Calculated properties

Formula	System	Method	Remark	Reaction energy of the ligand uptake step [eV]
(11-20) surface of α-AlF3	reaction AlH2* + F* + H2(g) → AlH3* + HF(g) at a top Al atom (originally bonded to 5 F), in-plane supercell area: 1.39 nm2	r²SCAN+rVV10	not checked against measurements; a state may be metastable	2.34
amorphous HfF4 (a-HfF4)	reaction HfH* + F* + SiH4(g) → HfH2* + SiH3F(g) at a top Hf atom (originally bonded to 6 F), in-plane supercell area: 1.39 nm2	HSE06-D3(BJ)//r²SCAN+rVV10	not checked against measurements; one site of one small amorphous model	0.56
amorphous HfO2 (6.7 F nm⁻²)	reaction Hf(CH3)3* + F* + Al(CH3)3(g) → Hf(CH3)4* + AlF(CH3)2(g) at a top Hf atom (originally bonded to 5 F and 1 O), in-plane supercell area: 1.19 nm2	RPBE//r²SCAN+rVV10	not checked against measurements; a state may be metastable; one patch of a glass that a learned potential made; the surface is metastable, as it has a lower form	1.34
bare alpha-Al2O3(0001)	reaction Al* + Hacac(g) → Al(acac)* + H* (on O) at a top Al atom (originally bonded to 3 O), in-plane supercell area: 1.37 nm2	RPBE//r²SCAN+rVV10	not checked against measurements	-1.68
HfF4(100) surface	reaction Hf(OCH3)2* + F* + CH3OH(g) → Hf(OCH3)3* + HF(g) at a top Hf atom (originally bonded to 6 F), in-plane supercell area: 1.52 nm2	HSE06-D3(BJ)//r²SCAN+rVV10	not checked against measurements; a state may be metastable	0.43
fluorinated (111) surface of cubic bixbyite In2O3, 3.4 F atoms/nm²	reaction In* + F* + Hhfac(g) → In(hfac)* + HF(g) at a top In atom (originally bonded to 3 O and 3 F), in-plane supercell area: 1.78 nm2	rev-vdW-DF2//r²SCAN+rVV10	not checked against measurements; a state may be metastable	0.26
fluorine-passivated β-Ga2O3(010) with 11.6 fluorine atoms per nm²	reaction Ga(CH3COO)* + F* + CH3COOH(g) → Ga(CH3COO)2* + HF(g) at a top Ga atom (originally bonded to 3 F and 2 O), in-plane supercell area: 1.37 nm2	ωB97M-V//r²SCAN+rVV10	not checked against measurements; a state may be metastable; the surface is metastable, as it has a lower form	-0.70
bare (-111) surface of monoclinic HfO2	reaction Hf(CF3COO)* + CF3COOH(g) → Hf(CF3COO)2* + H* (on O) at a top Hf atom (originally bonded to 6 O), in-plane supercell area: 1.31 nm2	RPBE//r²SCAN+rVV10	not checked against measurements; a state may be metastable	-0.46
beta-ZrF4 (-111)	reaction Zr(acac)* + F* + Hacac(g) → Zr(acac)2* + HF(g) at a top Zr atom (originally bonded to 6 F), in-plane supercell area: 1.80 nm2	rev-vdW-DF2//r²SCAN+rVV10	not checked against measurements	0.01
YF3(010)	reaction YH2* + F* + SiH4(g) → YH3* + SiH3F(g) at a top Y atom (originally bonded to 8 F), 1.66 nm² cell	RPBE//r²SCAN+rVV10	not checked against measurements	1.18
fluorinated w-ZnO(10-10) (11.9 F/nm²)	reaction Zn* + F* + CH3SH(g) → Zn(SCH3)* + HF(g) at a top Zn atom (originally bonded to 4 F and 1 O), in-plane supercell area: 1.34 nm2	RPBE//r²SCAN+rVV10	not checked against measurements; the surface is metastable, as it has a lower form	-0.36
anatase TiO2(101) after fluorination to 10.3 F nm⁻²	reaction Ti(acac)2* + F* + Hacac(g) → Ti(acac)3* + HF(g) at a top Ti atom (originally bonded to 4 O and 2 F), in-plane supercell area: 1.16 nm2	r²SCAN+rVV10	not checked against measurements; a state may be metastable; crowded by its periodic images	0.78
LaF3(0001) surface	reaction La(NMe2)2* + F* + HNMe2(g) → La(NMe2)3* + HF(g) at a top La atom (originally bonded to 9 F), in-plane supercell area: 1.33 nm2	rev-vdW-DF2//r²SCAN+rVV10	not checked against measurements; a state may be metastable	2.16
sixfold-coordinated site on ScF3(100)	reaction Sc(CH3)* + F* + Al(CH3)3(g) → Sc(CH3)2* + AlF(CH3)2(g) at a top Sc atom (originally bonded to 6 F), in-plane supercell area: 1.62 nm2	ωB97M-V//r²SCAN+rVV10	not checked against measurements	0.77
amorphous SiO2 with 1.4 free OH per nm²	reaction Si* + HCOOH(g) → Si(HCOO)* + H* (on O) at a top Si atom (originally bonded to 4 O), 1.45 nm² cell	ωB97M-V//r²SCAN+rVV10	not checked against measurements; one patch of a glass that a learned potential made; the site is in a strained three-membered ring; the surface is metastable, as it has a lower form	-1.67
amorphous HfOF2 (a-HfOF2)	reaction HfBr2* + F* + HBr(g) → HfBr3* + HF(g) at a top Hf atom (originally bonded to 6 F), in-plane supercell area: 1.39 nm2	ωB97M-V//r²SCAN+rVV10	not checked against measurements; a state may be metastable; one site of one small amorphous model	0.36